Calculated properties

With v2-sregTM, we obtain for ordered In2.5Ga0.5S4 [I-4, No. 82] (+2% uniaxial deformation along [110], cell otherwise fixed) a density of states within about 0.4 eV of the Fermi level of 0.265 states/eV per atom.
Calculations on Sc2Ag3 [I4/mmm] with r2SCAN+D3(BJ)-ATM+SOC yield a density of states within about 0.4 eV of the Fermi level of 0.627 states/eV per atom.
With optB88-vdW, we obtain for Mo2RuIr5Al4 [I4/mmm, No. 139] (uniaxial [100] strain of -1.6%) a density of states within about 0.4 eV of the Fermi level of 0.328 states/eV per atom.
With DFT-HSE06, we obtain for Ta3C2P [P63/mmc] a density of states within about 0.4 eV of the Fermi level of 0.267 states/eV per atom.
With WC, we obtain for HfTa5C6 [P-3m1, No. 164] a density of states within about 0.4 eV of the Fermi level of 0.298 states/eV per atom.
With TM, we obtain for CaAu2Si2 [Fmmm] a density of states within about 0.4 eV of the Fermi level of 0.288 states/eV per atom.
Calculations on In3NPSb [Cm, No. 8] with DFT-r2SCAN yield a density of states within about 0.4 eV of the Fermi level of 0.157 states/eV per atom and a highest zone-centre vibration of the computed cell of 497.5 cm⁻¹.
Calculations on ZrSc5Ru2Pt4 [I4/mmm, No. 139] with rev-vdW-DF2 yield a density of states within about 0.4 eV of the Fermi level of 0.582 states/eV per atom.
With vdW-DF-cx, we obtain for Y3Au3Ag3Al2Ga [Imm2, No. 44] (uniaxial [001] strain of +3.6%) a density of states within about 0.4 eV of the Fermi level of 0.374 states/eV per atom, an energy relative to the unstrained cell of 3.451 meV/atom and a uniaxial stress, positive in tension of 1.452 GPa.
With DFT-HSE06, we obtain for RuPd2NiGe2 [P-4m2, No. 115] a density of states within about 0.4 eV of the Fermi level of 0.477 states/eV per atom.
With r2SCAN+SOC, we obtain for TiSn3S6Te2 [P3m1, No. 156] (uniaxial [11-20] strain of -4.5%) a density of states within about 0.4 eV of the Fermi level of 0.268 states/eV per atom.
Calculations on Sr2Au3Ga [Pmm2, No. 25] with DFT-HSE06 yield a density of states within about 0.4 eV of the Fermi level of 0.455 states/eV per atom.
Calculations on Al3GaP2N2 [I4/mmm, No. 139] with DFT-PBEsol yield a density of states within about 0.4 eV of the Fermi level of 0.256 states/eV per atom and a highest zone-centre vibration of the computed cell of 521.7 cm⁻¹.
With DFT-r2SCAN, we obtain for TaNbPt2Pd8 [C2/m] a density of states within about 0.4 eV of the Fermi level of 0.602 states/eV per atom.
Calculations on Rh6CuNiAl4 [I4/mmm, No. 139] with DFT-r2SCAN yield a density of states within about 0.4 eV of the Fermi level of 0.505 states/eV per atom, a spin polarisation near the Fermi level of -26.06 %, a highest zone-centre vibration of the computed cell of 374.6 cm⁻¹ and a largest spin moment on one atom of 1.157 μB.
Calculations on SrMo2Si2C [P4/mmm, No. 123] with DFT-r2SCAN yield a density of states within about 0.4 eV of the Fermi level of 0.422 states/eV per atom.
Calculations on CaRu2S2O4 [C2, No. 5] with DFT-PBEsol (remark: doubtful) yield a density of states within about 0.4 eV of the Fermi level of 0.599 states/eV per atom, a highest zone-centre vibration of the computed cell of 588.9 cm⁻¹ and a largest spin moment on one atom of 0.701 μB.
Calculations on CrGe2 [Fmmm] with optB88-vdW yield a density of states within about 0.4 eV of the Fermi level of 0.396 states/eV per atom.
Calculations on Pb7Ge9 [P3m1, No. 156] with HISS+SOC yield a density of states within about 0.4 eV of the Fermi level of 0.165 states/eV per atom.
With TASK, we obtain for Ca2TaO3 [C2/m, No. 12] (constrained to the Ca2VO3 lattice) (remark: doubtful: a missing or small moment may come from starting with too little spin, or none) a density of states within about 0.4 eV of the Fermi level of 0.253 states/eV per atom.
Calculations on HfMo3S5Te3 [P3m1, No. 156] with rMGGAC yield a density of states within about 0.4 eV of the Fermi level of 0.215 states/eV per atom, a spin polarisation near the Fermi level of 24.36 % and a largest spin moment on one atom of 0.338 μB.
Calculations on Ca2AlCoO5 [P1] with rev-vdW-DF2 (remark: not the ground state) yield a density of states within about 0.4 eV of the Fermi level of 0.368 states/eV per atom, a spin polarisation near the Fermi level of -60.73 % and a largest spin moment on one atom of 2.754 μB.
With DFT-HSE06, we obtain for TiNi2Al9 [P-1, No. 2] a density of states within about 0.4 eV of the Fermi level of 0.351 states/eV per atom and a highest zone-centre vibration of the computed cell of 390.5 cm⁻¹.
Calculations on Pb6Se5 [C2/m, No. 12] with DFT-PBEsol yield a density of states within about 0.4 eV of the Fermi level of 0.236 states/eV per atom, a shear modulus (Hill average) of 16.77 GPa, a Young's modulus (Hill average) of 43.93 GPa, a highest zone-centre vibration of the computed cell of 144.2 cm⁻¹, a Poisson's ratio (Hill average) of 0.309 and a longitudinal speed of sound in a polycrystal of 2.685 km/s.